DFT results

With r2SCAN ΔSCF on r2SCAN+rVV10 geometries, we obtain for a Br atom (no bond to the surface; accepting 3 H bonds from N) of reacted HBr (split into Br (with no bond to the surface) and H (on N)) on NH/TiN(111) (1 ML, bulk-continuation N sites) (adsorption density 1.08 nm⁻²) (remark: its lab check passed, but had no case like this; an idealized termination; other products may be lower) a BE(Br 3d5/2) relative to the Fermi edge with single-line experimental calibration of 67.53 eV. Calculations on a Br atom (in Br2Si; bonded to Si, and to Ir of the surface) of reacted SiBr4 (split into Br2Si (on Ir and O) and 2 × Br (on Ir)) on p(2×2)-O/Ir(111) (0.25 ML, fcc hollow) (adsorption density 0.98 nm⁻²) with RPBE ΔSCF on r2SCAN+rVV10 geometries (remark: its lab check passed, but had no case like this; other products may be lower) yield a BE(Br 3d5/2) relative to the Fermi edge with single-line experimental calibration of 69.00 eV. Calculations on a Br atom (bonded to Al of the surface; accepting an H bond from O) of reacted HBr (split into Br (on Al) and H (on O)) on hydroxylated α-Al2O3(0001), with 5.1 terminal OH and 5.1 bridging OH per nm² (coverage 0.73 per nm²) with PBEsol ΔSCF on r2SCAN+rVV10 geometries (remark: its lab check passed, but had no case like this; other products may be lower) yield a binding energy E$_{b}$ of the bromine 3d5/2 level with respect to the vacuum level of the surface without adsorbates (calibrated to one measured line) of 74.66 eV. With r2SCAN ΔSCF on r2SCAN+rVV10 geometries, we obtain for a Br atom (bonded to Hf; Br-Hf 2.50 Å; one of 2 alike) of intact adsorbed HfBr4 on a-SiO$_{2}$ terminated by OSi(CH3)3 (2.1 nm⁻²) and OH (2.1 nm⁻²) (adsorption density 0.69 nm⁻²) (remark: its lab check passed, but had no case like this; one small patch, and a learned potential made the glass; the surface is metastable, as it has a lower form) a binding energy E$_{b}$ of the bromine 3d5/2 level with respect to the vacuum level of the surface without adsorbates (calibrated to one measured line) of 73.75 eV.